DFT results

[r2SCAN] Ga5 Mg1 Rh2 (Immm, No. 71): elastic stiffness C44 = 49.7 GPa, elastic stiffness C55 = 34.1 GPa, elastic stiffness C66 = 40.4 GPa
[r2SCAN] Hf3 N1 Sc1 (Pmn21, No. 31): elastic stiffness C44 = 71.9 GPa, elastic stiffness C55 = 81.2 GPa, elastic stiffness C66 = 37.4 GPa
[r2SCAN] C1 Co1 Fe2 Sn1 (Cmmm, No. 65): elastic stiffness C44 = 85.4 GPa, elastic stiffness C55 = 64.6 GPa, elastic stiffness C66 = 103 GPa
[r2SCAN] CoPdSn4 (R-3m): elastic stiffness C11 = 142 GPa, elastic stiffness C12 = 74.6 GPa, elastic stiffness C13 = 74.9 GPa, elastic stiffness C33 = 137 GPa, elastic stiffness C44 = 40.6 GPa, elastic stiffness C14 = 1.4 GPa
[r2SCAN] Ga1 Ni1 Sc2 (P4/mmm, No. 123): elastic stiffness C11 = 150 GPa, elastic stiffness C12 = 65.9 GPa, elastic stiffness C13 = 84.8 GPa, elastic stiffness C33 = 122 GPa, elastic stiffness C44 = 61.8 GPa, elastic stiffness C66 = 64.3 GPa
[r2SCAN] Ge4 Ir1 Pt3 (Pm, No. 6): elastic stiffness C44 = 83.9 GPa, elastic stiffness C55 = 90.4 GPa, elastic stiffness C66 = 66.7 GPa, elastic stiffness C15 = 2.4 GPa, elastic stiffness C25 = -0.7 GPa, elastic stiffness C35 = 0.0 GPa
[r2SCAN] Ir1 Nb1 Pt1 Ta1 (Pmmm, No. 47): elastic stiffness C44 = 177 GPa, elastic stiffness C55 = 159 GPa, elastic stiffness C66 = 154 GPa
[r2SCAN] Ca2TeO5 (C2/c): elastic stiffness C44 = 46.4 GPa, elastic stiffness C55 = 91.0 GPa, elastic stiffness C66 = 71.9 GPa, elastic stiffness C15 = 4.3 GPa, elastic stiffness C25 = 3.5 GPa, elastic stiffness C35 = -21.7 GPa
[r2SCAN] Ca1 O4 Te1 (I41/a, No. 88): elastic stiffness C16 = -18.4 GPa
[r2SCAN] monoclinic CuF2: elastic stiffness C46 = -9.0 GPa
[r²SCAN+U] F6 Fe1 V1 (R-3, No. 148): elastic stiffness C15 = 0.2 GPa
[r²SCAN+rVV10] C22H18Ag4N4O8 (P-1, No. 2): elastic stiffness C45 = 1.1 GPa, elastic stiffness C46 = 1.0 GPa, elastic stiffness C56 = 0.7 GPa